First-principles data

* Pca2₁ HfO<sub>2</sub> with 6.25% La on cation sites, compensated by vacancies on 1.56% of O sites, (001) film at -3% biaxial strain, one quasi-random Hf30La2O63 cell, single domain, axis 1 the long one and 3 along the polarization as counted from fluorite: DFT (LDA) (remark: not checked against measurements; functionals disagree widely) piezoelectric constant e33 -0.50 C/m²
* Pca2₁ Hf<sub>0.5</sub>Zr<sub>0.5</sub>O<sub>2</sub> with 12.5% Ga on cation sites, compensated by vacancies on 3.12% of O sites, (111) film at +2% biaxial strain, one quasi-random Hf14Zr14Ga4O62 cell, single domain, axis 1 the long one and 3 along the polarization as counted from fluorite: DFT (LDA) (remark: not checked against measurements; the polar phase is strongly distorted) piezoelectric constant e33 -1.56 C/m², piezoelectric constant e31 -0.85 C/m², piezoelectric constant e32 -1.65 C/m², piezoelectric constant e15 -0.10 C/m², piezoelectric constant e24 1.00 C/m²
* scandium-doped wurtzite GaN (41.7% of cation sites), stress-free, one quasi-random Ga28Sc20N48 cell, single domain: DFT-r2SCAN (remark: not checked against measurements) piezoelectric constant e33 1.86 C/m², piezoelectric constant e31 -0.53 C/m², piezoelectric constant e15 -0.22 C/m², piezoelectric constant e31,f of a clamped film -1.67 C/m²
* Pca2₁ HfO<sub>2</sub> with 6.25% Sc on cation sites, compensated by vacancies on 1.56% of O sites, (111) film at -3% biaxial strain, one quasi-random Hf30Sc2O63 cell, single domain, axis 1 the long one and 3 along the polarization as counted from fluorite: DFT-PBEsol (remark: not checked against measurements) piezoelectric constant e33 -1.75 C/m², piezoelectric constant e31 -0.79 C/m², piezoelectric constant e32 -1.48 C/m², piezoelectric constant e15 -0.06 C/m², piezoelectric constant e24 0.75 C/m²
* polar orthorhombic (Pca21) HfO2 with Ce on 25% of the cation sites, stress-free, one quasi-random Hf24Ce8O64 cell, single domain, axis 1 the long one and 3 along the polarization as counted from fluorite: DFT-PBEsol (remark: not checked against measurements) piezoelectric constant e33 -1.08 C/m², piezoelectric constant e31 -0.67 C/m², piezoelectric constant e32 -0.93 C/m², piezoelectric constant e15 -0.04 C/m², piezoelectric constant e24 0.71 C/m²
* wurtzite AlN with compensating vacancies on 4.17% of the cation sites and compensating vacancies on 4.17% of the N sites, stress-free, Al46N46 cell, single domain: DFT-HSE06 piezoelectric constant e33 1.50 C/m², piezoelectric constant e31 -0.54 C/m², piezoelectric constant e15 -0.25 C/m², piezoelectric constant e31,f of a clamped film -1.02 C/m²
* polar orthorhombic Pca21 phase of HfO<sub>2</sub> in which yttrium replaces 12.5% of the cations, filling consecutive cation planes normal to c one at a time, and 3.12% of the oxygen atoms are removed for charge balance, stress-free, Hf28Y4O62 cell, single domain, axis 1 the long one and 3 along the polarization as counted from fluorite: r2SCAN+rVV10 (remark: not checked against measurements; a more distorted form of the stress-free polar phase is lower) piezoelectric constant e33 -1.13 C/m², piezoelectric constant e31 -1.07 C/m², piezoelectric constant e32 -1.06 C/m², piezoelectric constant e15 -0.05 C/m², piezoelectric constant e24 0.57 C/m²
* wurtzite AlN with In on 8.33% of the cation sites, with the dopants confined to every second basal plane, stress-free, Al44In4N48 cell, single domain: DFT-PBEsol (remark: not checked against measurements) piezoelectric constant e33 1.48 C/m², piezoelectric constant e31 -0.62 C/m², piezoelectric constant e15 -0.36 C/m², piezoelectric constant e31,f of a clamped film -1.07 C/m²
* Si-doped wurtzite Al<sub>0.75</sub>Sc<sub>0.25</sub>N with Si on 6.25% of cation sites and charge-compensating vacancies on 2.08% of cation sites, (0001) film at -2% biaxial strain, one quasi-random Al32Sc12Si3N48 cell, single domain: DFT-r2SCAN (remark: not checked against measurements) piezoelectric constant e33 1.61 C/m², piezoelectric constant e31 -0.66 C/m², piezoelectric constant e15 -0.43 C/m², piezoelectric constant e31,f of a clamped film -1.32 C/m²
* Mg-doped wurtzite ZnO with Mg on 50% of cation sites, filling adjacent (0001) planes one after another, stress-free, Zn24Mg24O48 cell, single domain: DFT-HSE06 (remark: not checked against measurements) piezoelectric constant e33 1.45 C/m², piezoelectric constant e31 -0.59 C/m², piezoelectric constant e15 -0.42 C/m², piezoelectric constant e31,f of a clamped film -1.36 C/m²
* yttrium-doped wurtzite AlN (8.33% of cation sites), (0001) film at +3% biaxial strain, one quasi-random Al44Y4N48 cell, single domain: DFT (LDA) (remark: not checked against measurements) piezoelectric constant e33 2.56 C/m², piezoelectric constant e31 -0.57 C/m², piezoelectric constant e15 -0.17 C/m², piezoelectric constant e31,f of a clamped film -1.80 C/m²
* lithium- and phosphorus-codoped wurtzite AlN, with 8.33% and 8.33% of cation sites occupied, respectively, stress-free, one quasi-random Al40Li4P4N48 cell, single domain: DFT-PBEsol (remark: not checked against measurements) piezoelectric constant e33 1.41 C/m², piezoelectric constant e31 -0.58 C/m², piezoelectric constant e15 -0.31 C/m², piezoelectric constant e31,f of a clamped film -1.10 C/m²
* Zr-doped wurtzite AlN with Zr on 12.5% of cation sites and charge-compensating vacancies on 4.17% of cation sites, stress-free, one quasi-random Al40Zr6N48 cell, single domain: DFT (LDA) (remark: not checked against measurements) piezoelectric constant e33 2.54 C/m², piezoelectric constant e31 -0.62 C/m², piezoelectric constant e15 -0.29 C/m², piezoelectric constant e31,f of a clamped film -1.77 C/m²
* cation-codoped polar orthorhombic ZrO<sub>2</sub> containing Y (6.25% of cation sites) and Ta (6.25% of cation sites), (001) film at -2% biaxial strain, one quasi-random Zr28Y2Ta2O64 cell, single domain, axis 1 the long one and 3 along the polarization as counted from fluorite: DFT-PBEsol (remark: not checked against measurements) piezoelectric constant e33 -0.92 C/m², piezoelectric constant e31 -0.81 C/m², piezoelectric constant e32 -1.79 C/m², piezoelectric constant e15 -0.03 C/m², piezoelectric constant e24 0.94 C/m²
* Si-doped wurtzite AlN with Si on 6.25% of cation sites and charge-compensating vacancies on 2.08% of cation sites, (0001) film at +3% biaxial strain, one quasi-random Al44Si3N48 cell, single domain: r2SCAN+rVV10 (remark: not checked against measurements) piezoelectric constant e33 2.14 C/m², piezoelectric constant e31 -0.43 C/m², piezoelectric constant e15 -0.12 C/m², piezoelectric constant e31,f of a clamped film -1.19 C/m²
* wurtzite GaN with Sc on 25% of the cation sites, with the dopants filling adjacent basal planes in turn, stress-free, Ga36Sc12N48 cell, single domain: r2SCAN+rVV10 (remark: not checked against measurements) piezoelectric constant e33 0.82 C/m², piezoelectric constant e31 -0.34 C/m², piezoelectric constant e15 -0.42 C/m², piezoelectric constant e31,f of a clamped film -0.62 C/m²
* polar o-ZrO<sub>2</sub> with 6.25% of the cations replaced by Te, stress-free, one quasi-random Zr30Te2O64 cell, single domain, axis 1 the long one and 3 along the polarization as counted from fluorite: DFT-HSE06 (remark: not checked against measurements) piezoelectric constant e33 -0.99 C/m², piezoelectric constant e31 -1.91 C/m², piezoelectric constant e32 -1.45 C/m², piezoelectric constant e15 -0.33 C/m², piezoelectric constant e24 0.63 C/m²
* scandium-doped wurtzite GaN (8.33% of cation sites), (0001) film at -3% biaxial strain, one quasi-random Ga44Sc4N48 cell, single domain: DFT-r2SCAN (remark: not checked against measurements) piezoelectric constant e33 0.45 C/m², piezoelectric constant e31 -0.67 C/m², piezoelectric constant e15 -0.45 C/m², piezoelectric constant e31,f of a clamped film -0.80 C/m²
* polar o-HfO<sub>2</sub> with 6.25% of the cations replaced by Si, (001) film at -3% biaxial strain, one quasi-random Hf30Si2O64 cell, single domain, axis 1 the long one and 3 along the polarization as counted from fluorite: DFT-r2SCAN (remark: not checked against measurements; functionals disagree widely) piezoelectric constant e33 0.26 C/m²
* Pca2₁ Hf<sub>0.5</sub>Zr<sub>0.5</sub>O<sub>2</sub> with 3.12% Co on cation sites, compensated by vacancies on 1.56% of O sites, stress-free, one quasi-random Zr16Hf15CoO63 cell, single domain, axis 1 the long one and 3 along the polarization as counted from fluorite: r2SCAN+rVV10 (remark: not checked against measurements) piezoelectric constant e33 -1.38 C/m², piezoelectric constant e31 -1.45 C/m², piezoelectric constant e32 -1.65 C/m², piezoelectric constant e15 -0.23 C/m², piezoelectric constant e24 0.66 C/m²
* Pca2₁ HfO<sub>2</sub> with 6.25% Al on cation sites, compensated by vacancies on 1.56% of O sites, (001) film at +2% biaxial strain, one quasi-random Hf30Al2O63 cell, single domain, axis 1 the long one and 3 along the polarization as counted from fluorite: DFT-PBEsol (remark: not checked against measurements) piezoelectric constant e33 -1.77 C/m², piezoelectric constant e31 -2.81 C/m², piezoelectric constant e32 -1.64 C/m², piezoelectric constant e15 -0.61 C/m², piezoelectric constant e24 0.70 C/m²
* gallium- and scandium-doped Pca2_1 Hf<sub>0.5</sub>Zr<sub>0.5</sub>O<sub>2</sub> with the two dopants on 6.25% and 6.25% of the cation sites respectively and 3.12% of the O sites vacant for charge compensation, stress-free, one quasi-random Hf14Zr14Ga2Sc2O62 cell, single domain, axis 1 the long one and 3 along the polarization as counted from fluorite: DFT-r2SCAN (remark: not checked against measurements; a more distorted form of the stress-free polar phase is lower) piezoelectric constant e33 -1.49 C/m², piezoelectric constant e31 -1.90 C/m², piezoelectric constant e32 -1.56 C/m², piezoelectric constant e15 -0.24 C/m², piezoelectric constant e24 0.55 C/m²
* Si-doped Pca21 ZrO<sub>2</sub>, 6.25% of cation sites, with (010)-layered dopants occupying adjacent cation planes in sequence, stress-free, Zr30Si2O64 cell, single domain, axis 1 the long one and 3 along the polarization as counted from fluorite: r2SCAN+rVV10 (remark: not checked against measurements) piezoelectric constant e33 -2.17 C/m², piezoelectric constant e31 -1.63 C/m², piezoelectric constant e32 -1.71 C/m², piezoelectric constant e15 -0.24 C/m², piezoelectric constant e24 1.03 C/m²
* wurtzite AlN with 25% In on the cation sublattice, the In atoms occupying only every other basal plane, stress-free, Al36In12N48 cell, single domain: DFT (LDA) (remark: not checked against measurements) piezoelectric constant e33 1.26 C/m², piezoelectric constant e31 -0.59 C/m², piezoelectric constant e15 -0.42 C/m², piezoelectric constant e31,f of a clamped film -0.98 C/m²